Task: estimate the LAK on r²SCAN geometries result for an In atom (neighbours O at 2.05, 2.09, 2.13 and 2.29 Å; nearest metal Zn at 3.07 Å; 3.71 Å from the defect) with the most spin in its sphere at an O vacancy holding one H (charge 0; as H on metal; the missing O was bonded to 1 In, 1 Ga and 1 Zn; nearest metals Zn at 1.9 Å, In at 2.3 Å, Ga at 3.2 Å, In at 3.7 Å and In at 3.8 Å) in amorphous InGaZnO4 of low density (5.24 g/cm³) (remark: not checked against measurements; a learned potential made the glass; it may ionize in a larger cell; the isotropic part lacks core polarization; this form is never the stable one in HSE06).
Answer: a_iso(¹¹⁵In) 2990 MHz, smallest-magnitude principal value of the ¹¹⁵In hyperfine tensor 2957 MHz, ¹¹⁵In hyperfine coupling tensor principal component (intermediate in magnitude) 2962 MHz and principal value of A(¹¹⁵In) with the largest magnitude 3052 MHz

Task: estimate the r²SCAN+rVV10 result for the reaction PH3(g) → PH2* + H* (dissociative adsorption; PH2 goes to the Ga atom and H to the As atom) at two top atoms that surface each other across a trough (bare Ga and bare As) on clean GaAs(110) surface (surface supercell of 1.35 nm²).
Answer: ΔE_ZPE of the intrinsic activation barrier (adsorbed state → TS) -0.11 eV, ZPE contribution to the saddle-point energy relative to the separated reactants -0.04 eV, ΔZPE_ads before reaction 0.08 eV and ZPE contribution to the overall reaction energy, from the separated reactants to the product 0.03 eV

Task: estimate the r²SCAN+rVV10 on rev-vdW-DF2 geometries result for an ordered monolayer of the thiol C10H5F17S (R-SH → RS* + ½ H2, R = 1H,1H,2H,2H-perfluorodecyl) on bare Ru(0001) (remark: not checked against measurements; a small difference, which magnifies errors).
Answer: ΔE_rxn per additional molecule for a coverage change from 2.27 to 2.65 nm⁻² (exothermic if negative) -3.4 eV and ΔE_rxn per additional molecule for a coverage change from 2.65 to 3.17 nm⁻² (exothermic if negative) -3.1 eV

Q: What does r²SCAN give for an O atom (bonded to 4 Zn at 1.91 to 1.97 Å) in a-InGaZnO (In:Ga:Zn = 4:2:3) (defect-free quenched configuration #2) (remark: such values missed their lab check; a learned potential made the glass)?
A: The ¹⁷O QCC (C_Q) is -1.76 MHz and the electric field gradient asymmetry parameter is 0.55.

Q: What does r²SCAN+rVV10 give for single Ir atom on unsupported 1H-phase WS2 monolayer with one W atom removed (remark: this method missed its lab check; a lower path may be missing)?
A: The energy at the penetration transition state, referenced to the free atom is -9.89 eV, the transition-state energy of through-layer migration, bulk iridium as reference is -2.31 eV and the transition-state energy of through-layer migration, adatom on the pristine layer as reference is -7.08 eV.

Task: estimate the r²SCAN+rVV10 on r²SCAN geometries result for one impact of a neutral 25 eV Ar atom on rearranged form of amorphous SiO2 with F (incident along the normal, on a line that passes 0.56 Å from F 1.4 Å below the top and 0.92 Å from Si 2.3 Å below the top, slab at 0 K, at the moment of the greatest force on the projectile) (remark: not checked against measurements; one trajectory, not a mean; a learned potential made the glass).
Answer: potential energy relative to the slab at rest and the projectile at infinity 8.44 eV

Task: estimate the r²SCAN result for Al impurity at the Sigma 11 (113) symmetric tilt boundary about [1-10] in fcc Ir (solute concentration at the boundary of 1 atom/0.86 nm²) (remark: only its sign was checked against measurements).
Answer: change in ideal work of separation per segregant atom, Rice-Wang thermodynamic model, segregant at its most favourable site on either fracture surface (negative if embrittling) -0.47 eV and ΔW_sep (solute at its lowest-energy fracture-surface site) -0.09 J/m²

Q: What does r²SCAN give for InGaZnO4 (space group R3m) with 4% Zr substitution on the Ga sublattice (4.9×10²⁰ cm⁻³) (crystal with Ga and Zn in separate layers, periodic array of neutral dopants, at the undoped r2SCAN lattice, site symmetry 3m) (remark: not checked against measurements)?
A: The mean nearest-neighbour distance of zirconium is 2.024 Å, the shortest bond length around Zr is 1.993 Å, the largest distance from Zr to a nearest neighbor is 2.075 Å, the Zr off-center displacement is 0.02 Å and the average bond length of the replaced host atom before doping is 1.932 Å.

Task: estimate the LAK result for the Si-for-Zr substitution in a metal-insulator-metal structure (TiN(111) electrodes, orthorhombic Hf0.5Zr0.5O2, 5.6 excess O per nm²) (o-phase Hf0.5Zr0.5O2, distance to outer electrode plane 3.2 Å (interface 2), site CN = 6 (O), 6.3×10¹³ cm⁻²) (remark: one site in one model; the oxide holds a little charge at the Fermi level; only its sign was checked against measurements).
Answer: change in electron barrier height, ΔΦ_B,n (positive = higher EWF) -0.01 eV

Task: estimate the transition-state theory with Eckart tunneling on ωB97M-V//ωB97X-D3(BJ) result for the gas-phase ligand exchange Nb((CH3)3CN)(N(CH3)2)3 + BH3 → NbH((CH3)3CN)(N(CH3)2)2 + BH2N(CH3)2 (remark: not checked against measurements; in ωB97M-V at 300 °C it's limited by collisions, so only an upper bound; overstated, as the saddle lies below the reactants; a second search found a slower path, over a saddle).
Answer: common logarithm of the limiting high-pressure reaction probability per collision at 100 °C 0.0, common logarithm of the limiting high-pressure reaction probability per collision at 200 °C 0.0, common logarithm of the limiting high-pressure reaction probability per collision at 300 °C 0.0 and common logarithm of the limiting high-pressure reaction probability per collision at 400 °C 0.0

Q: What does B2GP-PLYP-D3(BJ)//ωB97X-D3(BJ) give for dissociative electron ionisation of an isolated NBr3 molecule into NBr2⁺, atomic bromine and 2 outgoing electrons (remark: not checked against measurements)?
A: The 0 K thermochemical limit for the reaction is 10.65 eV.

Task: estimate the r²SCAN result for Ag on Zr's site in monoclinic ZrO2 [P21/c].
Answer: shortest Ag–O separation, defect charge -3 2.25 Å and magnitude of the Ag displacement from its lattice site for defect charge -3 0.10 Å

Task: estimate the transition-state theory on r²SCAN+rVV10 result for the etch step HF(g) → F (on 1 Ag) + H (on 3 Ag) (HF breaking its H-F bond) on Ag(111) at zero adsorbate coverage (cell area 1.15 nm²) (remark: not checked against measurements).
Answer: log10 r (r in s⁻¹ per free site) from the gas phase at 1 Torr, 25 °C -10.0, log10 r (r in s⁻¹ per free site) from the gas phase at 1 Torr, 250 °C -4.1, log10 r (r in s⁻¹ per free site) from the gas phase at 1 Torr, 600 °C -0.9, log10 k_ads→TS (s⁻¹) at 25 °C, adsorbed state as reactant -5.2 and log10 k_ads→TS (s⁻¹) at 250 °C, adsorbed state as reactant 1.9

Q: What does ωB97X-D3(BJ) give for gaseous SiHClI2⁻ (doublet, anion of: chlorodiiodosilane)?
A: The Hirshfeld atomic spin population of chlorine is 0.05 and the Hirshfeld spin on each I is 0.24.

Task: estimate the PBE0-D3(BJ) result for the gas-phase reaction ZnCl2(thf) → ZnCl2 + THF (thf: tetrahydrofuran).
Answer: Zn-O bond length to the leaving ligand in the reactant 2.078 Å, total Wiberg-Mayer bond index to the leaving ligand 0.13, inverse compliance constant of the breaking bond 69 N/m, net Bader charge on the leaving group in the reactant 0.06 e and D_e to unrelaxed fragments 104 kJ/mol

Q: What does HSE06 on r²SCAN+rVV10 geometries give for rock salt Ga0.75Sc0.25N with B on 2.08% of the cation sites (stress-free, one quasi-random Ga35Sc12BN48 cell) (remark: the same calculation in r2SCAN+rVV10 missed its lab check)?
A: The total energy difference with respect to the wurtzite phase is 524.7 meV per formula unit.

Task: estimate the LAK + Boltzmann transport with a constant mean free path result for Bi7Cu4S12 [C2/m] (r2SCAN structure, axes b < c < a) (remark: the same calculation in r2SCAN missed its lab check; so anisotropic that a polycrystal's value can lie far from the mean).
Answer: single-band carrier concentration at 295 K from the absolute value of the mean R_H 0.0553 ×10²² cm⁻³ and carrier Hall mobility normalised to a mean free path of 1 nm at 295 K 12.9 cm2/V·s

Task: estimate the RPBE + a wind-force scattering model result for the jump of one solute Mn atom into a neighboring Au vacancy in Au [Fm-3m] (2.92 Å jump with fractional vector 0, 0.5, 0.5) (remark: the same calculation in r2SCAN missed its lab check; the calculated sign isn't robust).
Answer: electron-wind parameter K = ρZ_wind for I ∥ jump vector, counted negative when the wind drives the atom along the electron flow -28 μΩ·cm

Q: What does rev-vdW-DF2 give for TiCl4 adsorbed on bare RuAl(110) (coverage 1.00 per nm², intact) (remark: the same calculation in r2SCAN+rVV10 missed its lab check; partly dissociated, with a bond stretched by over 18%; at best metastable, as a reacted form is lower in r2SCAN+rVV10)?
A: The adsorption energy, defined as E(adsorbate/surface) − E(surface) − E(free adsorbate) is -2.75 eV.

Q: What does RPBE//r²SCAN+rVV10 give for the removal of one surface atom as GeCl4(g) on initially bare Ge(100), with buckled dimers (p(2×2)), after adsorbing 4.7 Cl per nm² (1.28 nm² cell) (remark: not checked against measurements; an upper bound)?
A: The energy of removal at the most favourable site found, using surface ligands where any are needed is 3.19 eV.

Q: What does ωB97M-V//ωB97X-D3(BJ) give for gas-phase dissociative attachment (e + GaCl3(PH3) → Cl + GaCl2(PH3)⁻, anion made up of weakly associated fragments) (remark: not checked against measurements)?
A: The 0 K thermochemical limit for the reaction is 1.50 eV.

Task: estimate the RPBE-D3//r²SCAN+rVV10 result for adsorption system of Co(CO)3(NO) on hydroxylated HfO2(-111) (monoclinic phase), 2.3 terminal and 2.3 bridging OH nm^-2 (molecular adsorbate, areal density 0.76 nm⁻²) (remark: not checked against measurements; a bond of the surface opens).
Answer: adsorption energy, defined as E(adsorbate/surface) − E(surface) − E(free adsorbate) -0.17 eV

Task: estimate the B2GP-PLYP-D3(BJ)//ωB97X-D3(BJ) result for the gas-phase dissociative electron attachment e⁻ + Mg(vinyl)Cl → Mg(vinyl)⁻ + Cl (remark: not checked against measurements).
Answer: 0 K thermochemical limit for the reaction 3.92 eV

Q: What does ωB97M-V/SMD//B3LYP-D4 give for Si-Ge bond rupture by the HF2⁻ anion in aqueous media for the native-oxide-capped SiGe cluster model Si(OSiH3)3-GeH3 (3 extra explicit H2O, [etchant] = 1 M, associative pathway) (remark: this method missed its lab check)?
A: The product complex (PC) electronic energy relative to infinitely separated reactants is -170.8 kJ/mol.

Task: estimate the RPBE on r²SCAN geometries result for vacancy-mediated Mo diffusion in tetragonal Ta4N3 [I4/mmm] (ordered alloy, substitutional on Ta sites and paired with V_Ta, chemical-potential limits at the pure elements or where vacancies form spontaneously, no competing phases considered) (remark: the same calculation in r2SCAN missed its lab check; diffusion in real samples may be far faster).
Answer: diffusion activation energy at the equilibrium vacancy concentration under Ta-rich conditions 4.37 eV and diffusion activation energy at the equilibrium vacancy concentration under N-rich conditions 4.28 eV

Task: estimate the transition-state theory on rev-vdW-DF2//r²SCAN+rVV10 result for tetrakis(tert-butoxo)hafnium adsorbed on a full inhibitor layer of ethanol (bound by EtOH → C2H5O* + ½ H2; 6.7 per nm²) on bare (110) face of tungsten (10 Pa gas pressure, 1.48 nm² cell) (remark: not checked against measurements; with estimated vibrations).
Answer: common logarithm of the fraction of sites occupied by the intact molecule at equilibrium at 250 °C, disregarding reactions -11.2

Q: What does harmonic transition-state theory on rev-vdW-DF2 give for the reaction BC* → B* + C* on Si-terminated tetragonal WSi2(112) (remark: this method missed its lab check on barriers; an adsorbed atom has sunk below the surface; the surface itself rearranges)?
A: The common logarithm of the rate constant of the back reaction in s⁻¹ per site, at 300 °C and unit coverages is 4.8.

Q: What does r²SCAN give for the IDB* inversion domain boundary on (10-10) in hexagonal InN [P63mc] (remark: not checked against measurements)?
A: The fault energy per unit area is 209 mJ/m².

Q: What does r²SCAN+rVV10 give for a single Ru adatom on Au-substituted Ta(110) (Au in 1/4 of the top layer) (remark: not checked against measurements; the added element's arrangement is assumed)?
A: The E_d (hopping, easiest direction) is 1.348 eV and the exchange-mechanism migration barrier of the adatom at the surface is 0.837 eV.

Task: estimate the HSE06 on r²SCAN geometries (VASP) result for Cd_In at the (111) intrinsic stacking fault in cubic InP [F-43m] (charge state -1) (remark: not checked against measurements; uncertain by about 0.005 eV from the potential step across the fault).
Answer: dopant segregation energy at the site closest to the fault plane, taken from the side of the polar fault with the lower dopant energy, negative values meaning segregation is favored 0.020 eV and dopant segregation energy at the most favorable site near the fault, taken from the side of the polar fault with the lower dopant energy, negative values meaning segregation is favored -0.001 eV

Task: estimate the LAK on r²SCAN geometries result for an O atom (bonded to 2 In and 2 Zn; 3.92 Å from the defect) at interstitial H (charge +1; as a hydroxyl; nearest metals Zn at 2.4 Å, In at 2.6 Å, Ga at 2.7 Å, In at 3.1 Å and In at 3.1 Å) in amorphous In-Ga-Zn oxide (In:Ga:Zn = 3:1:1) (remark: such values missed their lab check; a learned potential made the glass).
Answer: ¹⁷O QCC (C_Q) 2.08 MHz

Task: estimate the LAK on r²SCAN geometries result for an In atom (with a share of the trapped electrons; neighbours O at 2.09, 2.11 and 2.19 Å; nearest metal In at 2.81 Å; 3.85 Å from the defect) at interstitial H (charge -1; as a hydroxyl; nearest metals Zn at 2.4 Å, Ga at 2.5 Å, In at 2.6 Å, In at 2.7 Å and In at 2.8 Å) in amorphous In-Ga-Zn oxide (In:Ga:Zn = 5:1:3) (remark: such values missed their lab check, which had only other elements; a learned potential made the glass; metals trap two of the electrons, and in HSE06 such forms are almost never as stable as charge +1).
Answer: nuclear quadrupole interaction constant C_Q(¹¹⁵In) -316 MHz and electric field gradient asymmetry parameter 0.59